First-principles data

With r²SCAN, we obtain for the recoil ejection of I from the surface of Si(100)-(2×1):H surface (one H per dimer atom) after substitution of I for H at 6.8 sites/nm² (topmost I, bonded to 1 surface Si atom, initial velocity along the outward normal, 1.18 nm² supercell, T = 0 K) an initial length of the I–Si bond to the surface of 2.46 Å and a QTAIM charge of the kicked I atom prior to the kick of -0.48 e.